Computed values

- diamond cubic Si (Fd-3m), Pt on Si's site next to S on Si's site, in its lowest form at each charge: r2SCAN E(2+/+) - E_VBM 0.12 eV, pressure coefficient of the (+2/+1) charge transition level with respect to the valence band edge -4 meV/GPa, pressure derivative of the (+2/+1) level depth below the conduction-band minimum -14 meV/GPa
- ZrSiO4 (I41/amd), vacancy of Si, net spin 2 μB at charge 0 and 1 μB at charge -1: HISS (remark: the same atoms are lower as another defect; this method missed its lab check) E(0/-) - E_VBM 2.82 eV, E_CBM - E(0/-) 4.60 eV